First-principles data

HISS gives SnGe4Si9 (R3m) an average DOS within approximately ±0.4 eV of the Fermi level of 0.031 states/eV per atom.
r²SCAN gives ZrPd8 (Immm) an average DOS within approximately ±0.4 eV of the Fermi level of 0.822 states/eV per atom.
r²SCAN+rVV10 gives Pd(Ir) in La2Ir3Ga (R-3m) (1 in 12) an average DOS within approximately ±0.4 eV of the Fermi level of 0.506 states/eV per atom.
r²SCAN predicts that TiTaCo4Ni2 (Pmm2) (remark: doubtful) has an average DOS within approximately ±0.4 eV of the Fermi level of 0.506 states/eV per atom, a spin polarization around the Fermi energy of -80.52 % and a largest local magnetic moment (spin contribution) of 1.170 μB.
HSE12s+SOC gives Hf(Zr) (15-fold site) in Zr3AlS (Cmcm) (1 in 18) an average DOS within approximately ±0.4 eV of the Fermi level of 0.541 states/eV per atom.
HSE06 predicts that Ti5Ge (Cmmm) has an average DOS within approximately ±0.4 eV of the Fermi level of 0.725 states/eV per atom.
PBEsol gives a neutral Pd vacancy (site 3 of 3) in Ca2Pd4Ge3Si (P-4m2) (30-atom cell) an average DOS within approximately ±0.4 eV of the Fermi level of 0.473 states/eV per atom.
r²SCAN+SOC predicts that ZrTaC2 (R-3m) has an average DOS within approximately ±0.4 eV of the Fermi level of 0.247 states/eV per atom.
LDA predicts that VMnFeAl (F-43m) (remark: doubtful) has an average DOS within approximately ±0.4 eV of the Fermi level of 0.757 states/eV per atom, a spin polarization around the Fermi energy of -63.55 % and a largest local magnetic moment (spin contribution) of 0.913 μB.
PBEsol gives V(O)^0 (next to 1 Co) in Sr4TiCoO8 (Cmmm) (28-atom cell) an average DOS within approximately ±0.4 eV of the Fermi level of 0.308 states/eV per atom, a spin polarization around the Fermi energy of -46.09 %, a total spin moment per cell of 2 μB and a largest local magnetic moment (spin contribution) of 1.261 μB.
HSE06 predicts that Cu(Pd) in TaPd2 (Immm) (1 in 18) (remark: doubtful: the cells may differ in a second way, such as a distortion that only some of them made, so their differences needn't come from the stated change) has an average DOS within approximately ±0.4 eV of the Fermi level of 0.451 states/eV per atom.
rMS-RPBEl gives N(S) (next to 2 Nb and 1 Ta) in a sheet of HfTaNb2S8 (1 in 24) an average DOS within approximately ±0.4 eV of the Fermi level of 0.305 states/eV per atom.
PBEsol predicts that V(Mg)^0 in Mg2Hf2Zr (I4/mmm) (25-atom cell) has an average DOS within approximately ±0.4 eV of the Fermi level of 0.787 states/eV per atom.
OFR2 gives Rh4Zn3Sb (I4/mmm) an average DOS within approximately ±0.4 eV of the Fermi level of 0.278 states/eV per atom.
SCAN+rVV10 gives V(Ga)^0 in LaPdGaN (P4/nmm) (32-atom cell) an average DOS within approximately ±0.4 eV of the Fermi level of 0.297 states/eV per atom.
HSE12 gives I(S) (site 1 of 2) in 4Hb-TaS2 (P6_3/mmc) (1 in 24) an average DOS within approximately ±0.4 eV of the Fermi level of 0.417 states/eV per atom.
r²SCAN gives Hf6In5Sb (Cmmm) an average DOS within approximately ±0.4 eV of the Fermi level of 0.556 states/eV per atom.
HSE06 gives As(Ge) in Ni7GeSb2P2 (I4/mmm) (1 in 4) an average DOS within approximately ±0.4 eV of the Fermi level of 0.334 states/eV per atom.
HSE06 predicts that Zn substituting for Ag in Ba3Pd7Ag2 (C2/m) (1 in 6) has an average DOS within approximately ±0.4 eV of the Fermi level of 0.190 states/eV per atom.
TASK gives Li3MgW2Pd18 (I4mm) an average DOS within approximately ±0.4 eV of the Fermi level of 0.703 states/eV per atom.
HSEsol predicts that Ag substituting for Ni (next to 6 Au, 2 In and 3 Ni) in Ni2AuIn2 (P3m1) (1 in 12) has an average DOS within approximately ±0.4 eV of the Fermi level of 0.366 states/eV per atom.
HSE06 predicts that Li(Au) in delta-AuSn (P6_3/mmc) (1 in 16) (remark: doubtful) has an average DOS within approximately ±0.4 eV of the Fermi level of 0.273 states/eV per atom.
HSE06 gives Se(i)^0 in ordered ScTe0.5Se0.5 (R-3m) (28-atom cell) an average DOS within approximately ±0.4 eV of the Fermi level of 0.430 states/eV per atom.
r²SCAN predicts that Eu2Rh2Al8Si3Ge (I4mm) has an average DOS within approximately ±0.4 eV of the Fermi level of 0.473 states/eV per atom, a spin polarization around the Fermi energy of 55.02 % and a largest local magnetic moment (spin contribution) of 6.463 μB.